r2SCAN+D4 predicts that AuOF (R-3) has a formation energy of -0.6 eV/atom.

VASP (PBEsol with hybrid band edges) gives ZnTe:As (N_As = 10^17.4 cm⁻³, T_growth = 1000 °C, anion share = 0.2) (remark: in holes, at the solubility limit) a log10 of the doping limit per cm³ of 19.54.

r²SCAN predicts that CsY2CuO4 (P-6m2) has an electronic permittivity by r2SCAN of 4.21.

r²SCAN predicts that TbRhP (P-6m2) has a formation energy of -1.4 eV/atom.

r²SCAN predicts that the Nd₂MgN₂Se (10-10) surface (P6₃/mmc) (remark: may be polar) has a surface energy of 0.9 J/m2.

GGA-PBE predicts that CsBaPt4 (F-43m) has a formation energy of -0.4 eV/atom.

GGA-PBE gives the ZrPd₂Au (112) surface (I4/mmm) an adsorption energy of C by PBE of 3.52 eV, an adsorption energy of O by PBE of -0.55 eV and an adsorption energy of C less that of O by PBE of 4.07 eV.

r2SCAN+U predicts that NaNi2MnO6 (C2221) has a formation energy of -1.4 eV/atom.

GGA-PBEsol gives Pr2ThCo4I (P-6m2) (remark: 4f moments left out) a net magnetic moment of 0.0 μB/atom.

PBE bands corrected to HSE06 with PBE electron-phonon scattering, in energy-diffusion and device equations predicts that a cubic (3C) BP layer with a thickness of 14 µm and a doping density of 2 × 10¹⁵ cm⁻³ has a breakdown voltage of 650 V and a peak field at breakdown of 0.734 MV/cm.

r²SCAN predicts that the BaLu₂NiO₅ (101) surface (P4/mbm) (spin-restricted) has an ionization energy of 3.9 eV.

r²SCAN predicts that IrPt₃Al₄H (R3) (spin-restricted) has a volume of 13 Å³/atom.

r²SCAN gives Br|Si1Ge3Si1|Cl at +1.5% strain with 15×10¹² electrons per cm² a Stark shift of the gap of -41 meV, a gate voltage of 1.15 V and a capacitance-equivalent thickness of 1.61 nm.

r²SCAN gives LaPt₂In (P6₃/mmc) a net magnetic moment of 0.0 μB/atom.

r²SCAN gives MgPdPt (Pnma) a density of 11.76 g/cm³, an energy above competing phases of 2 meV/atom, a cohesive energy of 4.48 eV/atom and a states at Fermi level of 0.34 per eV per atom.

Our DFT code (PBEsol) gives ZrO2: monoclinic ZrO2 with 2 C and 1 Y added, and 1 Zr removed, in charge state −1, structure 134a9f an energy from the start of -0.54 eV.

GGA-PBE gives the SrAgAs (10-13) surface (P6₃/mmc) a surface energy of 0.8 J/m2.

r²SCAN gives the (001) surface of LaTa6Ru3 (P4/mmm) a work function of 2.2 eV.

GGA-PBE gives the (11-20) surface of NiCuBe6 (P-6m2) (no spin) a work function of 4.5 eV.

Our DFT code (PBEsol) predicts that SiC: 4H-SiC with 3 C and 1 O added, and 2 Si removed, structure a46659 has an energy from the start of -0.16 eV.

r2SCAN+rVV10 gives ThSiTe (Imm2) an energy above competing phases of -14 meV/atom.

r²SCAN predicts that KPb₃F₇ (R3m) has a computed band gap of 3.9 eV.

HSE06 predicts that RaUO₄ (R-3m) has a computed band gap of 3.3 eV.

HSE06+D3 gives zinc aluminum telluride (ZnAl₂Te₄) (I-42m) a computed band gap of 2.1 eV.

TASK predicts that Mg₂BeF₆ (P-31m) has a computed excess of the least direct gap over the band gap in TASK of 0.00 eV.

golden rule with model ε(q) on k·p from HSE with spin-orbit coupling, exact exchange interpolated by composition predicts that the InAs structure under an imposed strain of +0.5% has a log10 of the direct electron Auger coefficient Cn of -26.67 cm⁶/s and a log10 of the direct hole Auger coefficient Cp of -27.87 cm⁶/s.

r²SCAN gives Cu₂Zn₈S₉ (P3m1) a computed least direct gap of 0.75 eV.

r²SCAN predicts that m-lanthanum orthovanadate has a net magnetic moment of 0.0 μB/atom.

r²SCAN gives an interstitial H atom (Hᵢ) in Sc₃IrGa₃Ge₂ (P-62m) a binding energy of one added H atom of -0.79 eV, a volume that one added H atom takes up of 2.6 Å³ and a change of the cell's net moment with one H atom added of 0.00 μB.

r2SCAN+rVV10 gives NaAcTe2 (Fm-3m) a net magnetic moment of 0.0 μB/atom.

GGA-PBEsol gives NiSi2 on Si, type A, Co first, doped to 3 × 10²⁰ cm⁻³ a work of separation of 2.50 J/m² and a Fermi level's depth in the slab's own bands of 0.00 eV.

PET-MAD, by classical dynamics gives BaMgH₄ (Cmcm) (element: H, temperature: 600, vacancies: 2) (remark: the mean slope of a curved Arrhenius plot) an activation energy of H's diffusion with 2% of its sites empty, in dynamics under a universal potential of 0.33 eV.